## a-SiO₂ slab with 4.1 surface OH per nm², bis(cyclopentadienyl)ruthenium adsorbed on a full inhibitor layer of butylphosphonic acid (bound by BuPO3H2 + OH* → PC4H10O3* + H2O; 3.4 per nm²), less one molecule per cell,, A = 1.45 nm² per cell
transition-state theory on HSE06-D3(BJ)//r²SCAN+rVV10 results
remark: not checked against measurements; one patch of a glass that a learned potential made; the slab has a lower form; with estimated vibrations
activation energy for molecular desorption from the Arrhenius equation at 250 °C: 0.86 eV
lg(k_des/s⁻¹), molecular desorption, T = 150 °C: 6.0
lg(k_des/s⁻¹), molecular desorption, T = 250 °C: 8.0
lg(k_des/s⁻¹), molecular desorption, T = 350 °C: 9.3

## clean W(110), (cyclopentadienyl)tris(dimethylamido)hafnium adsorbed on a full inhibitor layer of benzotriazole (bound by benzotriazole → C6H5N3*; 2.0 per nm²), less one molecule per cell,, A = 1.48 nm² per cell
transition-state theory on optB88-vdW//r²SCAN+rVV10 results
remark: not checked against measurements; with estimated vibrations
activation energy for molecular desorption from the Arrhenius equation at 250 °C: 2.08 eV
lg(k_des/s⁻¹), molecular desorption, T = 150 °C: -0.7
lg(k_des/s⁻¹), molecular desorption, T = 250 °C: 4.0
lg(k_des/s⁻¹), molecular desorption, T = 350 °C: 7.2

## clean Ru(0001), tricarbonyl(trimethylenemethane)ruthenium adsorbed on a full inhibitor layer of C6H6 (bound by C6H6 → C6H6*; 2.5 per nm²), less one molecule per cell,, A = 1.57 nm² per cell
transition-state theory on optB88-vdW//r²SCAN+rVV10 results
remark: not checked against measurements; with estimated vibrations
activation energy for molecular desorption from the Arrhenius equation at 250 °C: 3.47 eV
lg(k_des/s⁻¹), molecular desorption, T = 150 °C: -23.1
lg(k_des/s⁻¹), molecular desorption, T = 250 °C: -15.2
lg(k_des/s⁻¹), molecular desorption, T = 350 °C: -9.9

## a-HfO₂ slab with 6.7 surface OH per nm², bis(ethylcyclopentadienyl)ruthenium adsorbed on a full inhibitor layer of (dimethylamino)trimethylsilane (bound by SiMe3(NMe2) + H* → SiC3H9* + C2H7N; 2.5 per nm²), less one molecule per cell,, A = 1.19 nm² per cell
transition-state theory on HSE06-D3(BJ)//r²SCAN+rVV10 results
remark: not checked against measurements; one patch of a glass that a learned potential made; with estimated vibrations
activation energy for molecular desorption from the Arrhenius equation at 250 °C: 1.14 eV
lg(k_des/s⁻¹), molecular desorption, T = 150 °C: 4.7
lg(k_des/s⁻¹), molecular desorption, T = 250 °C: 7.3
lg(k_des/s⁻¹), molecular desorption, T = 350 °C: 9.0